r²SCAN predicts that N trapped at a vacancy in Re in P63/mmc (N next to 5 Re) has a closest N-Re contact of 2.02 Å and an off-centre distance of nitrogen from the closest ideal rhenium site (vacated) of 1.85 Å.